We ran PBEsol ΔSCF on r2SCAN+rVV10 geometries on a surface Mg atom (bonded to 5 O, and to Cl of the adsorbate; 0.1 Å above the adsorbate-free surface's top heavy atom; one of 4 alike) beside intact adsorbed TaCl5 on bare MgO(100) (coverage 0.71 per nm²) (remark: its lab check passed, but had no case like this; its calibration, in a metal, may not carry over; a bond of the surface opens) and found that its binding energy E_b of the magnesium 2p3/2 level with respect to the vacuum level of the surface without adsorbates (calibrated to one measured line) is 53.81 eV.